Computed values

Compound	Space group	System	Theory	Remark	Result
rs-GaN with 25 cation% In	-	stress-free, Ga36In12N48 SQS supercell, one configuration	r2SCAN+rVV10	-	volume per cation 20.85 Å3
H at the (11-23)[1-100] symmetric tilt grain boundary of hcp Ru	-	Γ = 1/0.83 atoms/nm²	PBEsol	the same calculation in r2SCAN missed its lab check	energy change on moving the solute from an interstitial site in bulk Ru to the most stable segregation site -0.25 eV
Rh	Fm-3m	Re on a lattice site	PBEsol + defect scattering theory	-	dilute-limit defect resistivity per at.% 1.63 μΩ cm per at.%
2H-WSe2 (P63/mmc) with Ta on 12.5% of the W sites (2.0×10²¹ cm⁻³)	-	bulk layered crystal, periodic array of neutral dopants, at the undoped r2SCAN+rVV10 lattice, no spin-orbit coupling	TASK on r2SCAN+rVV10 geometries	not checked against measurements	band velocity at the Fermi surface normalized to the undoped band's (corrected for the dopant array's band folding) 1; Bloch character of the unfolded band at the Fermi energy 84 %; Ta-derived fraction of the band at the Fermi level EF 13 %; projection of the pristine host band onto the atom the dopant replaces, at the Fermi surface 9.5 %